layered hexagonal (held flat) Ga0.75Sc0.25N with La on 8.33% of the cation sites, stress-free, one quasi-random Ga32Sc12La4N48 cell / HSE06 on r2SCAN+rVV10 geometries (remark: not checked against measurements) / VBO vs. wurtzite phase, anion-site alignment 0.50 eV / CBM relative to wurtzite CBM (aligned at the anions) -0.17 eV
ZnO:Sr (4.17 cat%), layered hexagonal structure with the layers fixed flat, cell and ions relaxed to zero stress, single Zn₄₆Sr₂O₄₈ SQS cell / HSE06 on r2SCAN+rVV10 geometries (remark: not checked against measurements) / VBO vs. wurtzite phase, anion-site alignment -0.09 eV / CBM relative to wurtzite CBM (aligned at the anions) 0.03 eV
GaN:Sb (8.33 cat%), layered hexagonal structure with the layers fixed flat, cell and ions relaxed to zero stress, single Ga₄₄Sb₄N₄₈ SQS cell / HSE06 on r2SCAN+rVV10 geometries (remark: not checked against measurements) / VBO vs. wurtzite phase, anion-site alignment 0.13 eV / CBM relative to wurtzite CBM (aligned at the anions) 0.03 eV
rock salt AlN with Ca on 8.33% of the cation sites and Zr on 8.33% of the cation sites, stress-free, one quasi-random Al40Ca4Zr4N48 cell / HSE06 on r2SCAN+rVV10 geometries (remark: not checked against measurements) / VBO vs. wurtzite phase, anion-site alignment 0.23 eV / CBM relative to wurtzite CBM (aligned at the anions) -0.14 eV
Mg/Zr co-doped zinc-blende GaN (16.7% Mg and 16.7% Zr, as fractions of cation sites), cell and ions relaxed to zero stress, single Ga₃₂Mg₈Zr₈N₄₈ SQS cell / HSE06 on r2SCAN+rVV10 geometries (remark: not checked against measurements) / VBO vs. wurtzite phase, anion-site alignment -0.30 eV / CBM relative to wurtzite CBM (aligned at the anions) -0.09 eV
cubic rocksalt (B1) AlN with 50% yttrium substitution on the cation sublattice, cell and ions relaxed to zero stress, single Al₂₄Y₂₄N₄₈ SQS cell / HSE06 on r2SCAN+rVV10 geometries (remark: not checked against measurements) / VBO vs. wurtzite phase, anion-site alignment 0.53 eV / CBM relative to wurtzite CBM (aligned at the anions) -0.41 eV
layered hexagonal (held flat) Al0.67Sc0.33N with Ge on 12.5% of the cation sites and compensating vacancies on 4.17% of the cation sites, stress-free, one quasi-random Al24Sc16Ge6N48 cell / HSE06 on r2SCAN+rVV10 geometries (remark: not checked against measurements) / VBO vs. wurtzite phase, anion-site alignment 0.23 eV / CBM relative to wurtzite CBM (aligned at the anions) -0.14 eV
cubic rocksalt (B1) ZnO with 50% magnesium substitution on the cation sublattice, cell and ions relaxed to zero stress, single Zn₂₄Mg₂₄O₄₈ SQS cell / HSE06 on r2SCAN+rVV10 geometries (remark: not checked against measurements) / VBO vs. wurtzite phase, anion-site alignment 0.60 eV / CBM relative to wurtzite CBM (aligned at the anions) 0.80 eV
zb-Al₀.₆₇Sc₀.₃₃N:La with La on 8.33% of cation sites, cell and ions relaxed to zero stress, single Al₂₈Sc₁₆La₄N₄₈ SQS cell / HSE06 on r2SCAN+rVV10 geometries (remark: not checked against measurements) / VBO vs. wurtzite phase, anion-site alignment -0.01 eV / CBM relative to wurtzite CBM (aligned at the anions) -0.37 eV
layered hexagonal (held flat) GaN with Zn on 4.17% of the cation sites and Ti on 4.17% of the cation sites, stress-free, one quasi-random Ga44Zn2Ti2N48 cell / HSE06 on r2SCAN+rVV10 geometries (remark: not checked against measurements) / VBO vs. wurtzite phase, anion-site alignment 0.42 eV / CBM relative to wurtzite CBM (aligned at the anions) -0.01 eV
(Mg, Ti) co-doped layered hexagonal AlN with 25% Mg and 25% Ti on the cation sites, layers held flat, cell and ions relaxed to zero stress, single Al₂₄Mg₁₂Ti₁₂N₄₈ SQS cell / HSE06 on r2SCAN+rVV10 geometries (remark: not checked against measurements) / VBO vs. wurtzite phase, anion-site alignment 0.31 eV / CBM relative to wurtzite CBM (aligned at the anions) -0.43 eV
layered hexagonal (held flat) GaN with Sc on 50% of the cation sites, with the dopants filling whole columns along c, stress-free, Ga24Sc24N48 cell / HSE06 on r2SCAN+rVV10 geometries (remark: not checked against measurements) / VBO vs. wurtzite phase, anion-site alignment 1.00 eV / CBM relative to wurtzite CBM (aligned at the anions) -0.45 eV
cubic rocksalt (B1) AlN with 16.7% boron substitution on the cation sublattice, cell and ions relaxed to zero stress, single Al₄₀B₈N₄₈ SQS cell / HSE06 on r2SCAN+rVV10 geometries (remark: not checked against measurements) / VBO vs. wurtzite phase, anion-site alignment 0.60 eV / CBM relative to wurtzite CBM (aligned at the anions) -0.60 eV
rock salt GaN with Mg on 8.33% of the cation sites and Si on 8.33% of the cation sites, stress-free, one quasi-random Ga40Mg4Si4N48 cell / HSE06 on r2SCAN+rVV10 geometries (remark: not checked against measurements) / VBO vs. wurtzite phase, anion-site alignment -0.01 eV / CBM relative to wurtzite CBM (aligned at the anions) -0.77 eV
vacancy-compensated Ge-doped AlN in the layered hexagonal phase, kept flat, with 18.8% Ge and 6.25% vacancies per cation site, cell and ions relaxed to zero stress, single Al₃₆Ge₉N₄₈ SQS cell / HSE06 on r2SCAN+rVV10 geometries (remark: not checked against measurements) / VBO vs. wurtzite phase, anion-site alignment 0.11 eV / CBM relative to wurtzite CBM (aligned at the anions) -0.15 eV
beryllium- and oxygen-doped cubic rocksalt AlN (2.08% of cation sites and 2.08% of anion sites, respectively), cell and ions relaxed to zero stress, single Al₄₇BeN₄₇O SQS cell / HSE06 on r2SCAN+rVV10 geometries (remark: not checked against measurements) / VBO vs. wurtzite phase, anion-site alignment 0.88 eV / CBM relative to wurtzite CBM (aligned at the anions) 1.37 eV
Mg/Si co-doped zinc-blende GaN (12.5% Mg and 12.5% Si, as fractions of cation sites), cell and ions relaxed to zero stress, single Ga₃₆Mg₆Si₆N₄₈ SQS cell / HSE06 on r2SCAN+rVV10 geometries (remark: not checked against measurements) / VBO vs. wurtzite phase, anion-site alignment -0.29 eV / CBM relative to wurtzite CBM (aligned at the anions) -0.09 eV
zb-AlN:Sc with Sc on 41.7% of cation sites, cell and ions relaxed to zero stress, single Al₂₈Sc₂₀N₄₈ SQS cell / HSE06 on r2SCAN+rVV10 geometries (remark: not checked against measurements) / VBO vs. wurtzite phase, anion-site alignment -0.20 eV / CBM relative to wurtzite CBM (aligned at the anions) -0.69 eV
rock salt AlN with compensating vacancies on 4.17% of the cation sites and compensating vacancies on 4.17% of the N sites, Al₄₆N₄₆ cell at its equilibrium lattice parameters / HSE06 on r2SCAN+rVV10 geometries (remark: not checked against measurements) / VBO vs. wurtzite phase, anion-site alignment -0.16 eV / CBM relative to wurtzite CBM (aligned at the anions) -0.50 eV
zb-ZnO:Be with Be on 8.33% of cation sites, cell and ions relaxed to zero stress, single Zn₄₄Be₄O₄₈ SQS cell / HSE06 on r2SCAN+rVV10 geometries (remark: not checked against measurements) / VBO vs. wurtzite phase, anion-site alignment 0.00 eV / CBM relative to wurtzite CBM (aligned at the anions) -0.11 eV
B/Y co-doped zinc-blende AlN (12.5% B and 12.5% Y, as fractions of cation sites), cell and ions relaxed to zero stress, single Al₃₆B₆Y₆N₄₈ SQS cell / HSE06 on r2SCAN+rVV10 geometries (remark: not checked against measurements) / VBO vs. wurtzite phase, anion-site alignment 0.00 eV / CBM relative to wurtzite CBM (aligned at the anions) -0.46 eV
GaN:Y (16.7 cat%), layered hexagonal structure with the layers fixed flat, cell and ions relaxed to zero stress, single Ga₄₀Y₈N₄₈ SQS cell / HSE06 on r2SCAN+rVV10 geometries (remark: not checked against measurements) / VBO vs. wurtzite phase, anion-site alignment 0.68 eV / CBM relative to wurtzite CBM (aligned at the anions) -0.13 eV
zb-AlN:B with B on 25% of cation sites, cell and ions relaxed to zero stress, single Al₃₆B₁₂N₄₈ SQS cell / HSE06 on r2SCAN+rVV10 geometries (remark: not checked against measurements) / VBO vs. wurtzite phase, anion-site alignment -0.60 eV / CBM relative to wurtzite CBM (aligned at the anions) -1.46 eV
zinc blende Ga0.75Sc0.25N with Gd on 16.7% of the cation sites, stress-free, one quasi-random Ga28Sc12Gd8N48 cell / HSE06 on r2SCAN+rVV10 geometries (remark: not checked against measurements; 4f levels left out) / VBO vs. wurtzite phase, anion-site alignment 0.01 eV / CBM relative to wurtzite CBM (aligned at the anions) -0.13 eV